First-principles data

Cs1 F8 Np1 (space group #129) / DFT (r2SCAN) / density-of-states mass of conduction electrons: 44 m0 / N_C (300 K): 7.4e+21 cm^-3 / energy separation between the two lowest conduction bands: 0.00 eV / hole effective mass: 21 m0 / density-of-states mass m_d* for holes: 26 m0 / effective density of states in the valence band at 300 K: 3.3e+21 cm^-3
Br7 Cs3 Pu1 (space group #8) / r2SCAN+rVV10 / density-of-states mass of conduction electrons: 16 m0 / N_C (300 K): 1.5e+21 cm^-3 / energy separation to the next conduction band of the same spin: 0.31 eV / hole effective mass: 31 m0 / density-of-states mass m_d* for holes: 14 m0 / effective density of states in the valence band at 300 K: 1.3e+21 cm^-3
Cu1 F6 Li1 (space group #15) / DFT (r2SCAN) / density-of-states mass of conduction electrons: 2.3 m0 / N_C (300 K): 8.8e+19 cm^-3 / energy separation between the two lowest conduction bands: 0.17 eV / hole effective mass: 15 m0 / density-of-states mass m_d* for holes: 22 m0 / effective density of states in the valence band at 300 K: 2.7e+21 cm^-3
O13 Pb4 Rh1 Sb3 (space group #160) / DFT (r2SCAN) / density-of-states mass of conduction electrons: 0.32 m0 / N_C (300 K): 4.5e+18 cm^-3 / energy separation between the two lowest conduction bands: 1.74 eV / hole effective mass: 1.9 m0 / density-of-states mass m_d* for holes: 3.5 m0 / effective density of states in the valence band at 300 K: 1.7e+20 cm^-3
F6 Mn1 Sn1 Tl2 (space group #148) / r2SCAN+U / density-of-states mass of conduction electrons: 2.9 m0 / N_C (300 K): 1.2e+20 cm^-3 / energy separation to the next conduction band of the same spin: 0.09 eV / hole effective mass: 1.9 m0 / density-of-states mass m_d* for holes: 2.0 m0 / effective density of states in the valence band at 300 K: 7.4e+19 cm^-3
Sr3Al2N4 (space group C2/c) / DFT (r2SCAN) / density-of-states mass of conduction electrons: 1.7 m0 / N_C (300 K): 5.6e+19 cm^-3 / energy separation between the two lowest conduction bands: 0.06 eV / hole effective mass: 1.6 m0 / density-of-states mass m_d* for holes: 3.0 m0 / effective density of states in the valence band at 300 K: 1.3e+20 cm^-3
B2 O6 Pb1 Pu1 (space group #148) / DFT (r2SCAN) / density-of-states mass of conduction electrons: 12 m0 / N_C (300 K): 1.1e+21 cm^-3 / energy separation to the next conduction band of the same spin: 0.47 eV / separation between E_c↑ and E_c↓: 1.02 eV / hole effective mass: 7.0 m0 / density-of-states mass m_d* for holes: 8.0 m0
nickel thiogallate (space group #5) / DFT (r2SCAN) / density-of-states mass of conduction electrons: 5.7 m0 / N_C (300 K): 3.4e+20 cm^-3 / energy separation to the next conduction band of the same spin: 0.01 eV / hole effective mass: 0.74 m0 / density-of-states mass m_d* for holes: 1.2 m0 / effective density of states in the valence band at 300 K: 3.3e+19 cm^-3
KC4N3 (space group P-1) / DFT (r2SCAN) / density-of-states mass of conduction electrons: 13 m0 / N_C (300 K): 1.2e+21 cm^-3 / energy separation between the two lowest conduction bands: 0.00 eV / hole effective mass: 16 m0 / density-of-states mass m_d* for holes: 14 m0 / effective density of states in the valence band at 300 K: 1.4e+21 cm^-3
Ca1 Rb2 Se4 U1 (space group #10) / r2SCAN+rVV10 / density-of-states mass of conduction electrons: 3.2 m0 / N_C (300 K): 1.4e+20 cm^-3 / energy separation to the next conduction band of the same spin: 0.18 eV / separation between E_c↑ and E_c↓: 0.94 eV / hole effective mass: 1.7 m0 / density-of-states mass m_d* for holes: 2.3 m0
Mg(H₂PO₂)₂·6H₂O (space group #137) / r2SCAN+rVV10 / density-of-states mass of conduction electrons: 2.1 m0 / N_C (300 K): 7.4e+19 cm^-3 / energy separation between the two lowest conduction bands: 0.00 eV / hole effective mass: 6.2 m0 / density-of-states mass m_d* for holes: 7.2 m0 / effective density of states in the valence band at 300 K: 4.8e+20 cm^-3
Ca1 Co1 Ni1 O9 P2 (space group #6) / r2SCAN+U / density-of-states mass of conduction electrons: 3.6 m0 / N_C (300 K): 1.7e+20 cm^-3 / energy separation to the next conduction band of the same spin: 0.12 eV / separation between E_c↑ and E_c↓: 0.07 eV / hole effective mass: 6.1 m0 / density-of-states mass m_d* for holes: 4.5 m0
B3 H12 Sc1 (space group #226) / DFT (r2SCAN) / density-of-states mass of conduction electrons: 6.3 m0 / N_C (300 K): 4e+20 cm^-3 / energy separation between the two lowest conduction bands: 0.00 eV / hole effective mass: 1.4 m0 / density-of-states mass m_d* for holes: 2.9 m0 / effective density of states in the valence band at 300 K: 1.3e+20 cm^-3
At1 Ba1 Fe1 O6 (space group #149) / r2SCAN+U / density-of-states mass of conduction electrons: 0.82 m0 / N_C (300 K): 1.9e+19 cm^-3 / energy separation to the next conduction band of the same spin: 0.59 eV / hole effective mass: 10 m0 / density-of-states mass m_d* for holes: 12 m0 / effective density of states in the valence band at 300 K: 1.1e+21 cm^-3
C₈H₁₄N₂O₂ (space group #2) / r2SCAN+rVV10 / density-of-states mass of conduction electrons: 9.5 m0 / N_C (300 K): 7.4e+20 cm^-3 / energy separation between the two lowest conduction bands: 0.03 eV / hole effective mass: 14 m0 / density-of-states mass m_d* for holes: 11 m0 / effective density of states in the valence band at 300 K: 8.8e+20 cm^-3
Cl5 K2 U1 (space group #62) / r2SCAN+U / density-of-states mass of conduction electrons: 9.4 m0 / N_C (300 K): 7.2e+20 cm^-3 / energy separation to the next conduction band of the same spin: 0.00 eV / separation between E_c↑ and E_c↓: 0.67 eV / density-of-states mass m_d* for holes: 21 m0 / effective density of states in the valence band at 300 K: 2.4e+21 cm^-3